## CdZnTeBr2 (space group Imm2)
r2SCAN with the gap of HSE06, with independent particles results
film's extinction coefficient k at 193 nm: 1.32
film's refractive index n at 193 nm: 2.32

## CaAl2C2 (space group P-3m1)
r2SCAN with the gap of HSE06, with independent particles results
film's extinction coefficient k at 193 nm: 1.40
film's refractive index n at 193 nm: 2.76

## RuBe3 (space group Pmma)
r2SCAN with the gap of HSE06, with independent particles results
film's extinction coefficient k at 193 nm: 2.06
film's refractive index n at 193 nm: 1.88
thickness for an optical density of 3 at 193 nm: 52 nm

## Ti4GeN3 (space group P63/mmc)
r2SCAN+rVV10, with independent particles results
film's extinction coefficient k at 193 nm: 2.06
film's refractive index n at 193 nm: 2.13